Calculated properties

1. cyclo[C(CHCH3)CHCHCHCH]_ads → cyclo[C(CHCH2)CHCHCHCH]_ads + H_ads at the ruthenium (10-11) surface: RPBE//rev-vdW-DF2 (remark: not checked against measurements) reaction energy (each species adsorbed separately) -0.25 eV
2. bare Mo(110), reaction RuCp2 → Ru(C5H5)* + C5H5* (RuCp2 = bis(cyclopentadienyl)ruthenium), 1.12 nm² cell: r²SCAN+rVV10 (remark: not checked against measurements) reaction energy (from the separated reactants to the adsorbed products) -4.48 eV